{"formula": "LaMo2SbO9", "sg": "C2/c, no. 15", "xc": "DFT-r2SCAN", "heat of formation [eV atom⁻¹]": -2.39}
{"formula": "Te2SO7", "sg": "Pmn2_1, no. 31", "xc": "r²SCAN+rVV10", "heat of formation [eV atom⁻¹]": -1.27}
{"formula": "Pt0.254Ni0.746", "sg": "Fm-3m, no. 225", "case": "statistically disordered mixed crystal", "xc": "DFT-r2SCAN", "heat of formation [eV atom⁻¹]": -0.05}
{"formula": "Dy0.125Al1.875O3", "sg": "R-3c, no. 167", "case": "statistically disordered mixed crystal", "xc": "DFT-r2SCAN", "heat of formation [eV atom⁻¹]": -3.29}
{"formula": "BaFeIrP2", "sg": "I4/mmm, no. 139", "case": "statistically disordered mixed crystal", "xc": "DFT-r2SCAN", "heat of formation [eV atom⁻¹]": -0.89}
{"formula": "Mg3ZnO4", "sg": "P-43m, no. 215", "xc": "DFT-r2SCAN", "heat of formation [eV atom⁻¹]": -2.53}
{"formula": "Cr0.5V0.5B", "sg": "Cmcm", "case": "random alloy", "xc": "DFT-r2SCAN", "heat of formation [eV atom⁻¹]": -0.67}
{"formula": "Y0.476Mg0.524NiSb", "sg": "F-43m", "case": "random alloy", "xc": "DFT-r2SCAN", "heat of formation [eV atom⁻¹]": -0.66}
{"formula": "Ga0.896In0.104Se", "sg": "P-6m2, no. 187", "case": "statistically disordered mixed crystal", "xc": "r²SCAN+rVV10", "heat of formation [eV atom⁻¹]": -0.67}
{"formula": "Ba3Si2As4", "sg": "C2/c", "xc": "r²SCAN+rVV10", "heat of formation [eV atom⁻¹]": -1.00}
{"formula": "YbOs2Si2", "sg": "I4/mmm", "xc": "DFT-r2SCAN", "heat of formation [eV atom⁻¹]": -0.68}
{"formula": "CaFe0.75Ni0.25Si2O6", "sg": "C2/c, no. 15", "case": "statistically disordered mixed crystal", "xc": "r²SCAN+U", "heat of formation [eV atom⁻¹]": -2.92}
{"formula": "olivine-type Mg2SiS4", "sg": "Pnma", "xc": "DFT-r2SCAN", "heat of formation [eV atom⁻¹]": -1.33}
{"formula": "Zr4SiC3", "sg": "P63/mmc", "xc": "DFT-r2SCAN", "heat of formation [eV atom⁻¹]": -0.94}
{"formula": "Ba0.514Pb0.486Te", "sg": "Fm-3m, no. 225", "case": "statistically disordered mixed crystal", "xc": "r²SCAN+rVV10", "heat of formation [eV atom⁻¹]": -1.29}
{"formula": "Ba2TiGe2O8", "sg": "P4bm", "xc": "DFT-r2SCAN", "heat of formation [eV atom⁻¹]": -2.70}